According to r2SCAN+U+rVV10, NiPd2F6 in Pbca has a density of 6.15 g/cm³ and an energy above competing phases of 14 meV/atom.

According to r2SCAN+rVV10, Al3SbO6 in P-3 has a density of 4.45 g/cm³, an energy above competing phases of 15 meV/atom and a cohesive energy of 5.99 eV/atom.